{"compound": "the reaction CCH2CH2CCCH2CHC* + O* → CCH2CH2CCCHCHC* + OH* on Ir(111)", "method": "RPBE//rev-vdW-DF2", "remark": "a much lower path may exist", "energy barrier measured from the isolated adsorbed reactants [eV]": 1.45}
{"compound": "the gas-phase reaction Ti(MeCp)(NMe2)3 → Ti(MeCp)H(NMe2)2 + MeN=CH2", "method": "transition-state theory on CCSD(T)//PBE0-D3(BJ)", "remark": "not checked against measurements", "log10 of the high-pressure-limit rate constant in s⁻¹ at 200 °C": -11.4, "log10 of the high-pressure-limit rate constant in s⁻¹ at 300 °C": -7.3, "log10 of the high-pressure-limit rate constant in s⁻¹ at 400 °C": -4.3}
{"compound": "GaAs", "space_group": "F4̄3m", "system": "C_Ga at the (111) extrinsic stacking fault, charge +1, relative to its site in the bulk on the polar fault's lower-energy side", "method": "PBEsol on rescaled r2SCAN geometries (VASP)", "remark": "not checked against measurements; uncertain by about 0.005 eV from the potential step across the fault", "site energy at 1.2 Å from the fault center toward the anion face (cubic stacking) [eV]": -0.016, "E_site at d = 2.0 Å from the fault center (cation-face side, hexagonal layer) [eV]": 0.017, "E_site at d = 5.3 Å from the fault center (cation-face side, cubic layer) [eV]": -0.034}
{"compound": "electron-induced heterolytic cleavage NSi₂H₆ → SiH₃NSiH₂⁺ + H⁻ in the gas phase", "system": "parent molecule: disilylaminyl radical", "method": "CCSD(T)//ωB97X-D3(BJ)", "remark": "not checked against measurements", "thermodynamic energy threshold E_thr at 0 K [eV]": 9.88}
{"compound": "wurtzite ZnO", "system": "indium dopant on a zinc site, charge +1, no free-carrier scattering, 1e20 defects/cm³", "method": "r2SCAN + T-matrix and Boltzmann transport", "remark": "this method missed its lab check on dopants that give free carriers; the longest shear waves are probably too slow", "average phonon-defect scattering rate at 0.5 THz due to the mass difference only [ns⁻¹]": 0.0073, "average phonon-defect scattering rate at 1 THz due to the mass difference only [ns⁻¹]": 0.12}
{"compound": "electron-induced heterolytic cleavage HfCl₃(OSiH₃) → HfCl₂(OSiH₃)⁺ + Cl⁻ in the gas phase", "method": "PBE0-D3(BJ)//ωB97X-D3(BJ)", "remark": "not checked against measurements", "thermodynamic energy threshold E_thr at 0 K [eV]": 8.96}
{"compound": "aqueous acid attack by H₃O⁺ on cluster-modeled SiO₂ (Si(OH)₃-OSi(OH)₃) with hydrolytic Si-O bond rupture", "system": "3 further explicit waters, etchant at 1 mol/L, an alternative to the lowest path found, associative path", "method": "r2SCAN-D4/SMD//B3LYP-D4", "remark": "this method missed its lab check; probably too high, as the hydronium must stay beside the bond", "Gibbs free energy barrier at 25 °C (largest rise from the reactants or any preceding minimum) [kJ/mol]": 83.1}
{"compound": "Co solute at the Σ9(221)[11̄0] STGB in fcc Cu", "system": "substituting for Cu 3.4 Å from the boundary plane, one solute atom per 0.77 nm²", "method": "DFT-r2SCAN", "remark": "this method missed its lab check", "impurity segregation energy with respect to the substitutional position in bulk Cu (negative = attractive) [eV]": 0.01}
{"compound": "an isolated pair of neutral Cr and Pd atoms", "system": "lowest electronic state found, head-on collision, by centre-of-mass energy", "method": "scalar-relativistic CCSD(T)", "remark": "not checked against measurements", "minimum internuclear distance at a collision energy of 30 eV [Å]": 1.276, "minimum internuclear distance at a collision energy of 100 eV [Å]": 1.029, "minimum internuclear distance at a collision energy of 300 eV [Å]": 0.809, "minimum internuclear distance at a collision energy of 1000 eV [Å]": 0.600, "minimum internuclear distance at a collision energy of 3000 eV [Å]": 0.4187}
{"compound": "InGaZnO₄ with an amorphous structure", "system": "O atom (bonded to 1 In and 3 Ga; 2.62 Å from the defect) at an O vacancy holding two H (charge +2; as one H on metal and a hydroxyl; the missing O was bonded to 2 In, 1 Ga and 1 Zn; nearest metals In at 2.0 Å, Zn at 2.1 Å, Ga at 2.3 Å, In at 2.8 Å and Zn at 3.2 Å)", "method": "LAK on r2SCAN geometries", "remark": "such values missed their lab check; a learned potential made the glass", "¹⁷O quadrupolar coupling constant C_Q [MHz]": 2.49}
{"compound": "gaseous Mg(O2CH)", "system": "name: (formato)magnesium", "method": "binary-encounter-Bethe (BEB) theory on Hartree-Fock orbitals with an ωB97M-V threshold", "remark": "not checked against measurements", "peak electron-impact TICS [Å²]": 7.06, "electron kinetic energy at the ionisation cross-section peak (E_peak) [eV]": 74}
{"compound": "an extra Li atom in organosilicate glass (SiCOH) with CH2 as a quarter of its bridges", "system": "charge +1, Fermi level at mid-gap, mean over cells' lowest sites", "method": "HSE06 on r2SCAN geometries", "remark": "not checked against measurements; the glass is a bond-switching model", "E_sol vs. isolated Li atom [eV]": -2.79}
{"compound": "ICl₂ + Cl⁺ + 2e⁻ channel in the electron ionization of gas-phase ICl₃", "method": "B2GP-PLYP-D3(BJ)//ωB97X-D3(BJ)", "remark": "not checked against measurements", "thermodynamic energy threshold E_thr at 0 K [eV]": 14.41}
{"compound": "LiC₆", "space_group": "P6/mmm", "system": "r2SCAN structure", "method": "r2SCAN + Boltzmann transport with a constant mean free path", "remark": "not checked against measurements", "three-axis-averaged transverse orbital Δρ/ρ(0) at Bℓ = 100 T nm (ℓ the mean free path) [%]": 0.52, "three-axis-averaged transverse orbital Δρ/ρ(0) at Bℓ = 1000 T nm (ℓ the mean free path) [%]": 16, "orbital Δρ/ρ (B ∥ I, three-axis average, Bℓ = 100 T nm) [%]": 0.12, "orbital Δρ/ρ (B ∥ I, three-axis average, Bℓ = 1000 T nm) [%]": 4.9}
{"compound": "TS2 (Ti(OH)₃-OTi(OH)₃ + HCl, Ti–O cleavage, TiO₂ cluster model, aq.)", "system": "3 further explicit waters, etchant at 1 mol/L, its parts already together, a path on which the metal first binds the new group; at this point: H transfer", "method": "ωB97M-V/SMD//B3LYP-D4", "WBI of the Ti–O bond to the leaving group": 0.49, "partial charge on the central Ti from IAO population analysis [e]": 1.46, "IAO charge on the leaving O [e]": -0.78}
{"compound": "Cl atom transfer from adsorbed Al(CH₃)ClI to the Al-terminated Al₃Ta(110) surface, leaving Al(CH₃)I*", "method": "harmonic transition-state theory on rev-vdW-DF2", "remark": "this method missed its lab check on barriers; no saddle was found on the path", "log10 k_fwd (s⁻¹) at 200 °C": 8.9, "log10 k_fwd (s⁻¹) at 300 °C": 9.8, "log10 k_fwd (s⁻¹) at 400 °C": 10.5, "log₁₀ of the surface reaction probability per collision from the gas phase at 300 °C": 0.0}